- Sc3Pt4Zn (P4/mmm, no. 123): DFT (r2SCAN) per-atom electron population of the occupied Sc(3d) states 1.8, occupied Sc 3d band center relative to the Fermi level -3.15 eV, per-atom electron population of the occupied Pt(5d) states 9.1, occupied Pt 5d band center relative to the Fermi level -3.84 eV, per-atom electron population of the occupied Zn(3d) states 10, occupied Zn 3d band center relative to the Fermi level -7.75 eV
- Sc5Ru4In (P4/mmm, no. 123): DFT (r2SCAN) per-atom electron population of the occupied In(5p) states 2.4, occupied In 5p band center relative to the Fermi level -2.42 eV
- C18H15N5O (P-1): r2SCAN+rVV10 per-atom electron population of the occupied C(2p) states 2.7, barycentre of the filled part of the C 2p band referenced to the valence band edge E_v -5.24 eV, per-atom electron population of the occupied H(1s) states 0.6, barycentre of the filled part of the H 1s band referenced to the valence band edge E_v -6.32 eV, per-atom electron population of the occupied O(2p) states 5.1, barycentre of the filled part of the O 2p band referenced to the valence band edge E_v -3.68 eV
- ordered YGe0.5Si0.5 (P21/m, no. 11): DFT (r2SCAN) per-atom electron population of the occupied Si(3p) states 2.9, occupied Si 3p band center relative to the Fermi level -2.88 eV
- La2Pd3InSn4 (P-4m2, no. 115): DFT (r2SCAN) per-atom electron population of the occupied In(5s) states 1.0, occupied In 5s band center relative to the Fermi level -6.63 eV, per-atom electron population of the occupied In(5p) states 2.1, occupied In 5p band center relative to the Fermi level -3.83 eV, per-atom electron population of the occupied Sn(5s) states 1.3, occupied Sn 5s band center relative to the Fermi level -7.81 eV
- Ba2Pd4Bi3As (P-4m2, no. 115): r2SCAN+rVV10 per-atom electron population of the occupied Ba(5p) states 6.0, occupied Ba 5p band center relative to the Fermi level -13.55 eV, per-atom electron population of the occupied Pd(4d) states 9.4, occupied Pd 4d band center relative to the Fermi level -2.99 eV, per-atom electron population of the occupied Bi(6s) states 1.8, occupied Bi 6s band center relative to the Fermi level -11.16 eV
- SrPdZn2Sn (Imm2, no. 44): DFT (r2SCAN) per-atom electron population of the occupied Sn(5p) states 3.7, occupied Sn 5p band center relative to the Fermi level -2.53 eV
- KLaHg2Cl8 (P-1): r2SCAN+rVV10 per-atom electron population of the occupied K(3p) states 6.0, barycentre of the filled part of the K 3p band referenced to the valence band edge E_v -11.08 eV, per-atom electron population of the occupied La(5d) states 1.5, per-atom electron population of the occupied La(4f) states 0.2, barycentre of the filled part of the La 4f band referenced to the valence band edge E_v -0.82 eV, per-atom electron population of the occupied Hg(5d) states 9.9